r2SCAN gives NaMoO3(130) (space group #63) a surface energy γ of 0.80 J m-2.

r2SCAN+rVV10 gives the (100) surface of CsNO3 (space group Pnma) a surface energy γ of 0.22 J m-2.

r2SCAN gives Ni2Si3P3(10-11) (space group #148) (no spin) a surface energy γ of 1.26 J m-2.

r2SCAN+rVV10 gives the (010) surface of Cs2Cd3S4 (space group Ibam) a surface energy γ of 0.39 J m-2.

r2SCAN predicts that HoScB4(11-24) (space group #191) has a surface energy γ of 2.39 J m-2.

r2SCAN+U+rVV10 predicts that Ti(OH)4(100) (space group #43) has a surface energy γ of 0.50 J m-2.

r2SCAN+rVV10 predicts that the (3-2-12) surface of (XeF2)(TeF6) (space group R-3) has a surface energy γ of 0.08 J m-2.

PBEsol predicts that RuSn4Te2(0001) (space group #164) has a surface energy γ of 0.10 J m-2.

r2SCAN predicts that Y2Sc4WN8(110) (space group #12) has a surface energy γ of 1.01 J m-2.

r2SCAN predicts that zirconium digermanide(10-10) (space group #180) has a surface energy γ of 1.30 J m-2.

r2SCAN gives Pt2Ga3(01-14) (space group #164) a surface energy γ of 0.91 J m-2.

r2SCAN predicts that the (001) surface of La3GaOS5 (space group Pnma) has a surface energy γ of 0.56 J m-2.